Simulation summary

Formula; Space group; Theory; Result
tetragonal ordered Sn0.5Ge0.5O2; I-4; r²SCAN; "density 3.76 g/cm³; energy above competing phases 260 meV/atom; cohesive energy 4.67 eV/atom"
orthorhombic ordered UGe1.5Si1.5; Pmmm; r²SCAN; "density 9.18 g/cm³; energy above competing phases 38 meV/atom; cohesive energy 4.85 eV/atom; states at Fermi level 0.60 per eV per atom"
ferropseudobrookite (iron dititanate); -; r²SCAN+U; "density 4.14 g/cm³; energy above competing phases 2 meV/atom"
In2Sn5Bi2; C2/m; r²SCAN+rVV10; "density 8.18 g/cm³; energy above competing phases 162 meV/atom; cohesive energy 2.94 eV/atom; states at Fermi level 0.46 per eV per atom"